When the gas-phase ligand exchange Ti(CH3)2Cp2 + AlCl3 → Ti(CH3)Cp2Cl + Al(CH3)Cl2 is calculated with transition-state theory with Eckart tunneling on PW6B95-D3(BJ)//ωB97X-D3(BJ) (remark: not checked against measurements; overstated, as the saddle lies below the reactants), the log10 of the rate constant in cm³ molecule⁻¹ s⁻¹ (100 °C, high-pressure limit) is -9.6, the log10 of the rate constant in cm³ molecule⁻¹ s⁻¹ (200 °C, high-pressure limit) is -9.6, the log10 of the rate constant in cm³ molecule⁻¹ s⁻¹ (300 °C, high-pressure limit) is -9.8 and the log10 of the rate constant in cm³ molecule⁻¹ s⁻¹ (400 °C, high-pressure limit) is -10.4.